Simulation summary

According to HSE06, orthorhombic IrAsTe (space group Pmn2₁, no. 31) has a calculated bandgap energy of 0.66 eV. At the HSE06 level, Ba6ZnN3 (space group P63/m) shows a calculated bandgap energy of 0.00 eV.